Computed values

compound; theory; remark; electronic reaction energy [eV]; reaction free energy with each gas at 1 bar (200 °C) [eV]; reaction free energy with each gas at 1 bar (300 °C) [eV]; reaction free energy with each gas at 1 bar (400 °C) [eV]
reaction Pt(CH3)2(CO)2(g) + SiH3N(CH3)2(g) → PtSi(s) + CH3NCH2(g) + 2 CO(g) + 2 H2(g) + 2 CH3(g); rev-vdW-DF2; this method missed its lab check, putting depositions too far uphill; 4.12; 0.44; -0.22; -0.87
reaction of gaseous W(CO)6 with 2/3 Si3H8(g) to give solid WSi2, 6 CO(g) and 8/3 H2(g); optB88-vdW//rev-vdW-DF2; this method missed its lab check, putting depositions too far uphill; 3.90; -0.79; -1.68; -2.55